Formula, Case, Method, Remark, Energy relative to the most stable structure found for this film [meV per cation]
cubic-derived (Fm-3m) HfO₂ (111) film with 5 layers of metal ions and vacuum on both sides, "clean surface, symmetry-constrained", r²SCAN+rVV10, not checked against measurements; keeps its phase only while its symmetry is held, 37